Simulation summary

transition-state theory on optB88-vdW//r²SCAN+rVV10 predicts that bis(cyclopentadienyl)ruthenium adsorbed on amorphous SiO2 bearing 4.1 fluorine atoms per square nanometer (surface cell area 1.45 nm², p = 10 Pa) (remark: not checked against measurements; one patch of a glass that a learned potential made; the slab has a lower form) has a log10 of the equilibrium fractional coverage by the intact molecule, ignoring reactions (250 °C) of -5.3.

transition-state theory on r²SCAN+rVV10 gives Mo(CO)6 adsorbed on a full inhibitor layer of hexanethiol (bound by HexSH → C6H13S* + ½ H2; 5.9 per nm²) on bare Mo(110) (1.54 nm² cell, gas at 10 Pa) (remark: not checked against measurements; with estimated vibrations) a log10 of the equilibrium fractional coverage by the intact molecule, ignoring reactions (250 °C) of -9.7.